DFT results

When Ni6SnTa [P4/mmm] is calculated with MACE-MPA-0 (machine-learned potential), the incompressibility is 190 GPa. When Ge2MoSi2Ti [Amm2] (+2% uniaxial strain along [001], other dimensions held) is calculated with HSE06 hybrid DFT, the theoretical energy band gap is 0.00 eV. When Cl6F2HLa3 [Cm] is calculated with rVV10, the ΔHf is -2.81 eV atom⁻¹. When Al5N6Sc [P3m1] (-1.5% biaxial strain in the (0001) plane) is calculated with r2SCAN meta-GGA, the cell volume per atom is 10.8 Å³ per atom. We ran MACE-MPA-0 (machine-learned potential) on A15 AuTa3 [Pm-3n] (+1% uniaxial strain along [001], other dimensions held) (remark: without LO-TO splitting) and found that its highest Γ-point phonon frequency is 88 cm-1. When O3Ta2 [C2/c] is calculated with DFT (PBEsol) (remark: doubtful), the e-ph coupling constant is 0.200 and the conduction-electron mean free path at room temperature is 6.836 nm. When C2GePb2Si [P3m1] is calculated with r2SCAN meta-GGA, the electronic density of states near the Fermi level (within about 0.4 eV) is 0.243 states/eV per atom and the frequency of the highest optical mode at Γ in the computed cell is 670.5 cm-1. We ran SevenNet-l3i5 (machine-learned potential) on Ag2AlSiZn4 [P-6m2] (remark: without LO-TO splitting) and found that its highest Γ-point phonon frequency is 295 cm-1. When AsMgNaO4 [I-4] (at 10 GPa) is calculated with DFT (PBEsol) (remark: without LO-TO splitting), the highest Γ-point phonon frequency is 855 cm-1. We ran MS1 on Ba2HfO6Zr [Fm-3m] (at 20 GPa) and found that its cell volume per atom is 13.4 Å³ per atom. We ran PBEsol+SOC on Ir7Ni [Fm-3m] and found that its electronic density of states near the Fermi level (within about 0.2 eV) is 1.152 states/eV per atom, its largest on-site spin moment is 0.757 μB and its magnitude of the largest atomic orbital magnetic moment is 0.023 μB. When IrRuSc3Tl [I4/mmm] is calculated with PET-OMat-S (machine-learned potential), the polycrystalline transverse sound velocity is 2.274 km s⁻¹ and the Debye characteristic temperature from elastic data is 283.1 K. When NiRuTiZn [Pmmm] is calculated with optPBE-vdW (remark: without LO-TO splitting), the highest Γ-point phonon frequency is 258 cm-1. We ran PET-OMat-S (machine-learned potential) on AuCdSr2 [Amm2] and found that its lowest zone-center optical phonon frequency (negative if imaginary) is 55.26 cm-1. We ran optB88-vdW on AuIr2 [I4/mmm] and found that its electronic density of states near the Fermi level (within about 0.2 eV) is 1.128 states/eV per atom and its ⟨vF⟩ is 3.498 10⁵ m/s. We ran DFT-LDA on Pd2W [I4/mmm] and found that its theoretical energy band gap is 0.00 eV. We ran r2SCAN meta-GGA on Ca3YLu2Co6 [Cmmm] and found that its electronic density of states near the Fermi level (within about 0.4 eV) is 0.820 states/eV per atom. We ran DFT (PBEsol) on HfW2AlN4 [P3m1] (remark: doubtful: the cell is unstable against strain in DFT) and found that its single-crystal elastic constant C11 is 312.9 GPa, its single-crystal elastic constant C12 is 178.7 GPa, its single-crystal elastic constant C13 is 181.4 GPa, its single-crystal elastic constant C33 is 548.6 GPa and its single-crystal elastic constant C44 is -46.61 GPa. When Al3RuTaTi [Amm2] is calculated with HSEsol, the cell volume per atom is 15.0 Å³ per atom. When CdPRb [P4/nmm] is calculated with DFT (PBEsol), the incompressibility is 29 GPa. We ran r2SCAN meta-GGA on CoNi2Ag [R-3m] and found that its cell volume per atom is 12.4 Å³ per atom. When CaTlSbCl6 [P312] is calculated with ωB97X, the theoretical energy band gap is 8.19 eV. When AgCuGeTe4Zn [I-4] is calculated with MACE-MPA-0 (machine-learned potential), the incompressibility is 40 GPa. When LaNiO2 [P4/mmm] (-3% biaxial strain in the (100) plane, other dimensions held) is calculated with r2SCAN meta-GGA (remark: doubtful), the strain energy is 29.49 meV/atom and the average in-plane normal stress (+ tensile, − compressive) is -13.08 GPa. When AlBGa2N3P [Pm] is calculated with LAK, the electron effective mass is 0.28 mₑ. When Pt2S2Se4Zr [P3m1] is calculated with rVV10, the cell volume per atom is 22.3 Å³ per atom. When SSc2Se2 [Immm] is calculated with HSE06 hybrid DFT, the theoretical energy band gap is 1.25 eV. We ran DFT (PBEsol) on CaLaPtRh [Amm2] and found that its cell volume per atom is 22.5 Å³ per atom. We ran DFT-LDA on rock salt scandium(III) nitride (+4.5% uniaxial strain along [111]) and found that its lowest zone-center optical phonon frequency (negative if imaginary) is 279.2 cm-1. We ran DFT (PBEsol) on Al3In2P2Sb3 [R3m] (at 2 GPa) (remark: without LO-TO splitting) and found that its highest Γ-point phonon frequency is 439 cm-1. When Al2C2Ca [P-3m1] (at 4 GPa) is calculated with r2SCAN meta-GGA, the a-axis lattice constant is 3.431 angstrom, the lattice constant c is 6.186 angstrom, the theoretical density is 3.109 g/cm3, the average nearest-neighbor distance is 2.163 angstrom, the shortest C nearest-neighbour distance is 2.037 angstrom and the maximum distance from C to its first-shell neighbors is 2.144 angstrom. When GeSc2Te4 [R-3m] (+1.5% biaxial strain in the (0001) plane) is calculated with HSE06 hybrid DFT, the theoretical energy band gap is 1.33 eV.